DFT results

Q: What does MACE-MPA-0 (machine-learned potential) give for orthorhombic MgGe2ZnO4 [Cmmm]?
A: The formation enthalpy is -1.34 eV atom⁻¹.

Task: estimate the r2SCAN result for the (100) orthorhombic Ni3Sn2 surface (7.1 Å slab).
Answer: near-Fermi-level density of states (DOS, window half-width ≈ 0.2 eV) 0.724 states/eV per atom

Task: estimate the r2SCAN result for monoclinic Ti4N4SO [Cm] (remark: doubtful).
Answer: mh* (harmonic average over directions) 3.468 mₑ

Q: What does PET-MAD-S 1.6+D3(BJ) (machine-learned potential) give for a free-standing 2D crystal of rhombohedral Bi2Te2Se [R-3m] (2-layer stack)?
A: The cleavage energy is 0.35 J/m2.

Task: estimate the PBEsol result for the (100) orthorhombic ordered Ge0.5Si0.5O2 surface [Pmn21] (8.3 Å slab).
Answer: specific surface energy 2.26 J/m2

Q: What does LAK give for a neutral C vacancy (site 3 of 4) in trigonal MoSi3C4 [P3m1] (pure-element reservoirs, 32-atom supercell) (remark: doubtful: it includes the strain energy of another functional's geometry)?
A: The E_f is 1.93 eV.

Task: estimate the r2SCAN result for a Nb-for-Ti substitution (site 2 of 2) in orthorhombic Ti2HfCN2 [Imm2] (1 out of 10).
Answer: lattice parameter a 3.110 Å, b-axis lattice constant 4.369 Å, c-axis length 9.350 Å, mean dopant–neighbour distance over the 6 closest atoms 2.221 Å and ΔV_atom/V_atom 0.766 %

Q: What does r2SCAN give for the (010) orthorhombic K2Au2GeSe4 surface [Fddd] (7.0 Å slab) (remark: doubtful: it includes the strain energy of another functional's geometry)?
A: The specific surface energy is 0.19 J/m2.

Task: estimate the PBE0@PBE result for a neutral Al-on-In antisite (site 2 of 2) in monoclinic In2GaAl2As5 [Cm] (30-atom supercell).
Answer: computed largest energy gap near the Fermi level 1.621 eV and computed energy separation between the highest filled and lowest empty states 1.621 eV

Task: estimate the PW91 result for the (100) tetragonal KAuCl4 surface [I4/mcm] (7.1 Å slab).
Answer: E_vac − E_VBM 6.83 eV

Task: estimate the PBE result for monoclinic Ba2BiPbO6 [C2/m].
Answer: formation enthalpy -1.75 eV atom⁻¹

Q: What does PBE give for a vanadium-for-Ti substitution in orthorhombic Ba4Ti2PtO10 [Cmce] (1 out of 4)?
A: The computed largest energy gap near the Fermi level is 1.106 eV and the computed energy separation between the highest filled and lowest empty states is 0.307 eV.